ωB97M-V/SMD//B3LYP-D4 with no outer waters run on [WF2(OH)4]²⁻ dissolved in water, six-coordinate octahedral, total spin 1 finished: intrinsic atomic orbital charge on W = 1.77 e, mean intrinsic atomic orbital charge per F ligand = -0.71 e, mean intrinsic atomic orbital charge per hydroxide ligand = -0.59 e, intrinsic atomic orbital charge on the most positive H = 0.378 e, spin population on W = 1.83
ωB97M-V/SMD//B3LYP-D4 with no outer waters run on aqueous [WF3(OH)2(H2O)]⁻, octahedral, triplet (remark: a species may have a lower form) finished: intrinsic atomic orbital charge on W = 1.83 e, mean intrinsic atomic orbital charge per F ligand = -0.67 e, mean intrinsic atomic orbital charge per hydroxide ligand = -0.51 e, intrinsic atomic orbital charge on the water ligand = 0.19 e, intrinsic atomic orbital charge on the most positive H = 0.441 e, spin population on W = 1.82
ωB97M-V/SMD//B3LYP-D4 with no outer waters run on [WO2(C2HO4)2(C2H2O4)(H2O)] in aqueous solution, distorted octahedral, singlet, ligand bound by 3 carboxyl O, protonated at carboxyl O ×4; ligand, in any protonation state: oxalate finished: intrinsic atomic orbital charge on W = 2.05 e, mean intrinsic atomic orbital charge per C2HO4 ligand = -0.50 e, intrinsic atomic orbital charge on the C2H2O4 ligand = 0.01 e, mean intrinsic atomic orbital charge per oxo ligand = -0.62 e, intrinsic atomic orbital charge on the water ligand = 0.18 e, intrinsic atomic orbital charge on the most positive H = 0.447 e